DFT results

Q: What does r2SCAN+rVV10//rev-vdW-DF2 give for the reaction Ru(PhEt)(chd)* → Ru(PhEt)* + chd* on Ru(10-15) precovered with 11.8 H per nm² (1.69 nm² cell, PhEt: ethylbenzene, chd: 1,3-cyclohexadiene) (remark: the same calculation in rev-vdW-DF2 missed its lab check on clean surfaces' barriers; an adsorbate's ring lies on the surface, and has nearly left its metal; the barrier may be far too high, as the top wasn't joined to the reactant; no saddle, as the path falls straight to the products)?
A: The energy of the proposed path's top above the adsorbed reactant is 0.90 eV.

Task: estimate the LAK on r2SCAN geometries result for an O atom (bonded to 3 In and 1 Zn; 2.55 Å from the defect) at an O vacancy with one H 2.8 Å away (charge -1; as H on metal; the missing O was bonded to 4 In; the metals nearest to the vacant site are In at 1.7 Å, In at 2.0 Å, In at 2.2 Å, In at 2.4 Å and Ga at 3.4 Å) in In-Ga-Zn oxide (amorphous, 3:2:1 metal atomic ratio) (remark: such values missed their lab check; a learned potential made the glass; it may ionize in a larger cell; metals trap two of the electrons, and in HSE06 such forms are almost never as stable as charge +1).
Answer: quadrupole coupling C_Q of ¹⁷O 3.27 MHz

Q: What does r2SCAN on HSE06 geometries give for the N vacancy paired with Al-site Be in wurtzite aluminum nitride (charge +1, spin 1/2, about Cs symmetry, nucleus: N with 4 Al at 1.84 to 1.91 Å, 1.84 Å from the atom with the most spin, mean of 2 alike)?
A: The quadrupole coupling eQVzz/h of ¹⁴N is 0.35 MHz and the net spin on the atom (in its Voronoi cell) is 0.032 electrons.

Task: estimate the HISS result for interstitial Fe in wurtzite GaN (P63mc) (net spin 4 μB at charge +2 and 3 μB at charge +1) (remark: from an extrapolated curve; such barriers missed their lab check, and real ones can be far lower).
Answer: classical capture barrier from the configuration-coordinate curves (hole capture at charge +1) 0.91 eV